Computed values

r2SCAN predicts that InGaZnO4 (R3m) with Re on 11.1% of the In sites (1.4×10²¹ cm⁻³) (crystal with Ga and Zn in separate layers, periodic array of neutral dopants, at the undoped r2SCAN lattice, no spin-orbit coupling) (remark: not checked against measurements) has a Re contribution to the conduction band minimum of 2.3 % and a minority-spin CBM minus majority-spin CBM of 0.008 eV.
r2SCAN on r2SCAN+rVV10 geometries predicts that HfS2 (P-3m1) with Re on 4.17% of the Hf sites (6.2×10²⁰ cm⁻³) (bulk layered crystal, periodic array of neutral dopants, at the undoped r2SCAN+rVV10 lattice, no spin-orbit coupling) (remark: not checked against measurements) has a Re contribution to the conduction band minimum of 17 % and a minority-spin CBM minus majority-spin CBM of -0.211 eV.